We ran r2SCAN meta-GGA on GaAlSe₃ (#167) and found that its theoretical bandgap is 0.38 eV.
When HfSnS₄ (#156) (biaxially strained by -1% in the (0001) plane) is calculated with r2SCAN meta-GGA, the theoretical bandgap is 1.36 eV.